VFeGa, (110) thin film, about 10 Å thick, with In for the outermost Ga by r2SCAN meta-GGA (remark: doubtful) => work function 4.1 eV
ScHfGa6 (space group P4/mmm), neutral V_{Ga} (next to 8 Ga, 2 Hf and 2 Sc), 32-atom cell, from the pure elements by MACE-MPA-0 (machine-learned potential) => defect formation enthalpy ΔHf 0.7 eV
Ba2ZnBi2 (space group C2/c), Hg_{Zn}, 1 in 6 by r2SCAN meta-GGA => energy of substitution 0.2 eV
Hf6CN5 (space group P2/m), neutral V_{N} (site 1 of 3), 24-atom cell, from the pure elements by r2SCAN meta-GGA (remark: doubtful) => defect formation enthalpy ΔHf 3.7 eV
CaCuP2, (100) film, about 10 Å thick (on the ordered crystal's own axes), with Y for the outermost Ca by r2SCAN meta-GGA (remark: doubtful) => DOS near EF (about ±0.2 eV) 0.298 states/eV per atom
PtAu3 (110) surface (space group P4/mmm), 8.1 Å film by WC (remark: doubtful: it includes the strain energy of another functional's geometry) => specific surface energy 1.4 J m-2
Ca2Mg5Y (space group I4/mmm), neutral Ca interstitial, 32-atom cell by r2SCAN meta-GGA => max. displacement of host atoms 3.047 Å
FeCoNi3 (space group I4mm), (100) surface, 7.4 Å film by DFT (PBEsol) => specific surface energy 2.8 J m-2
NbNi2Zn3 (101) surface (space group P4/mmm), 10.9 Å film by DFT (PBEsol) => work function 4.6 eV
GeSiC2 (100) surface (space group Ama2), 10.6 Å film by rMS-RPBEl => DOS near EF (about ±0.2 eV) 0.238 states/eV per atom
AgCuAl3 (110) surface (space group I4mm), 11.9 Å film by DFT-LDA (remark: doubtful: it includes the strain energy of another functional's geometry) => specific surface energy 1.4 J m-2
Ti5Mo (001) surface (space group P-1), 6.6 Å film by optPBE-vdW => work function 4.4 eV
beta-molybdenum digermanide (space group I4/mmm), Ni_{Ge}, 1 in 18 by r²SCAN+rVV10 => DOS near EF (about ±0.4 eV) 0.388 states/eV per atom
Na4CoO4 (space group P-1) by r²SCAN+rVV10 (remark: not the ground state) => largest local spin magnetic moment μ_spin 3.068 Bohr magnetons
ScZrS (space group P4/nmm), (100) surface, 7.2 Å film by r²SCAN+SOC (remark: doubtful: it includes the strain energy of another functional's geometry) => specific surface energy 1.5 J m-2
RhNi3 (space group Pmmn) by r²SCAN+rVV10 => net magnetization 0.9 μB per atom
Sc6PtSe5 (010) surface (space group C2/m), 5.7 Å film by r2SCAN meta-GGA => ionization energy 3.2 eV
Bi3AsS3 (space group P21/m), Sn_{As}, 1 in 4 by DFT (PBEsol) => energy of substitution 1.1 eV
LuAgSn (space group P31m), Bi_{Sn} (next to 3 Ag and 6 Lu), 1 in 9 by r²SCAN+SOC (remark: doubtful: it includes the strain energy of another functional's geometry) => energy of substitution 0.6 eV
Ir2Al8Ge (space group C2/m), (010) surface, 21.4 Å film by r2SCAN meta-GGA => specific surface energy 1.3 J m-2
Ca3Mg3In8 (space group C2/m), neutral V_{Mg} (next to 6 In and 2 Mg), 28-atom cell by r2SCAN meta-GGA => average outward displacement of the defect's nearest neighbors -0.122 Å, max. displacement of host atoms 0.405 Å
GaAl3N3As (11-20) surface (space group P3m1), 8.2 Å film by HSE06 hybrid DFT (remark: doubtful: it includes the strain energy of another functional's geometry) => specific surface energy 0.6 J m-2
Zr2TaRh (110) surface (space group P4/mmm), 4.6 Å film by DFT-LDA (remark: doubtful: it includes the strain energy of another functional's geometry) => specific surface energy 2.1 J m-2
Ag2In9Pb (space group P1), middle pair by r2SCAN meta-GGA => DOS near EF (about ±0.4 eV) 0.417 states/eV per atom